Calculated properties

| Compound | Symmetry | Theory | Result |
|---|---|---|---|
| monoclinic Cr3Mn2ZnSi9 | C2, monoclinic | HSE06 | computed direct gap E_g^dir 1.40 eV |
| hexagonal NbAuAl | P6_3/mmc, hexagonal | r2SCAN+rVV10 | heat of formation -0.32 eV/atom |